Calculated properties

Calculations on Ba3ScTe5 (P63/mcm) with r2SCAN+rVV10 yield a ρ$_{calc}$ of 5.90 g/cm^3, an energy above the convex hull of competing phases of -2 meV atom⁻¹, a cohesive energy of the solid of 4.43 eV/atom and a density of states at the Fermi level of 0.15 per eV per atom. Calculations on zinc-blende ZnS (No. 216) with r2SCAN+rVV10 yield a ρ$_{calc}$ of 4.18 g/cm^3, an energy above the convex hull of competing phases of -571 meV atom⁻¹ and a cohesive energy of the solid of 3.35 eV/atom. Experiment gives it a density of 4.09 g/cm³ (sphalerite) and a cohesive energy of 609 kJ/mol (zinc blende). With DFT-r2SCAN, we obtain for SrThN2 (R-3m) a ρ$_{calc}$ of 7.89 g/cm^3, an energy above the convex hull of competing phases of -177 meV atom⁻¹ and a cohesive energy of the solid of 5.86 eV/atom. Calculations on Ca2Ir (P42/mnm) with DFT-PBE yield a ρ$_{calc}$ of 4.87 g/cm^3, a cohesive energy of the solid of 3.82 eV/atom and a density of states at the Fermi level of 0.91 per eV per atom. With DFT-r2SCAN, we obtain for ReB2 (P63/mmc) a ρ$_{calc}$ of 12.95 g/cm^3, a cohesive energy of the solid of 6.75 eV/atom and a density of states at the Fermi level of 0.338 per eV per atom. Measurements on ReB2 (hexagonal, P63/mmc) find a density of 12.68 g/cm³ (theoretical density from lattice). With r2SCAN+rVV10, we obtain for KCuO$_{2}$ (No. 63) a ρ$_{calc}$ of 3.34 g/cm^3, an energy above the convex hull of competing phases of -66 meV atom⁻¹ and a cohesive energy of the solid of 3.87 eV/atom. With DFT-r2SCAN, we obtain for CsAu$_{3}$Sn$_{4}$ (No. 164) a ρ$_{calc}$ of 8.70 g/cm^3, a cohesive energy of the solid of 3.18 eV/atom and a density of states at the Fermi level of 0.363 per eV per atom. With DFT-r2SCAN, we obtain for ThNiAs2 (P4/nmm) a ρ$_{calc}$ of 9.37 g/cm^3, an energy above the convex hull of competing phases of 52 meV atom⁻¹, a cohesive energy of the solid of 5.07 eV/atom and a density of states at the Fermi level of 0.85 per eV per atom. Calculations on Th$_{3}$RuIr$_{2}$Sn$_{3}$ (No. 189) with DFT-r2SCAN yield a ρ$_{calc}$ of 12.55 g/cm^3, an energy above the convex hull of competing phases of -33 meV atom⁻¹, a cohesive energy of the solid of 6.25 eV/atom and a density of states at the Fermi level of 0.41 per eV per atom. With DFT-PBE, we obtain for PdAuCd$_{2}$ (No. 225) a ρ$_{calc}$ of 11.92 g/cm^3, an energy above the convex hull of competing phases of 9 meV atom⁻¹, a cohesive energy of the solid of 2.35 eV/atom and a density of states at the Fermi level of 0.32 per eV per atom. With DFT-r2SCAN, we obtain for Li$_{5}$ScO$_{4}$ (No. 10) a ρ$_{calc}$ of 2.73 g/cm^3, an energy above the convex hull of competing phases of 27 meV atom⁻¹ and a cohesive energy of the solid of 4.79 eV/atom. Calculations on wolframite-type ScNbO$_{4}$ with DFT-r2SCAN yield a ρ$_{calc}$ of 4.80 g/cm^3, an energy above the convex hull of competing phases of -54 meV atom⁻¹ and a cohesive energy of the solid of 6.98 eV/atom.